Calculated properties

Crystal  Space group  System  Theory  Remark  Result
monoclinic ZrO2  -  Cl replacing O (ClO), on the O site with 3 Zr neighbours at a mean 2.09 Å, net spin 1 μB at charge 0 and 0 μB at charge -1  DFT (r2SCAN)  one charge would lose its carrier to a band; such barriers missed their lab check, and real ones can be far lower  classical e⁻ capture barrier (CCD curve crossing, q_initial = 0) 0.11 eV; Marcus barrier for electron capture in charge state 0 0.12 eV
α-Al2O3  R-3c  Mg on Al's site next to a vacancy of O, net spin 0 μB at charge +1 and 1 μB at charge 0  hybrid DFT (HSE06)  from an extrapolated curve; such barriers missed their lab check, and real ones can be far lower  classical e⁻ capture barrier (CCD curve crossing, q_initial = +1) 1.23 eV
monoclinic HfO2  P2_1/c, No. 14  N–vacancy defect pair (NO–VO), on the O site with 4 Hf neighbours at a mean 2.20 Å and the O site with 4 Hf neighbours at a mean 2.20 Å, net spin 0 μB at charge -1 and 1 μB at charge -2, in a metastable form at charge -2  DD-r2SCAN  the pair isn't bound at some charges; from an extrapolated curve; such barriers missed their lab check, and real ones can be far lower  classical e⁻ capture barrier (CCD curve crossing, q_initial = -1) 0.03 eV; Marcus barrier for electron capture in charge state -1 0.04 eV
ZB GaAs  -  N–H defect pair (N_As–H_i), net spin 1 μB at charge 0 and 0 μB at charge -1, in a metastable form at charge 0  HISS  one vibration describes it poorly; the carrier changes its orbital on the way; such barriers missed their lab check, and real ones can be far lower  classical e⁻ capture barrier (CCD curve crossing, q_initial = 0) 0.07 eV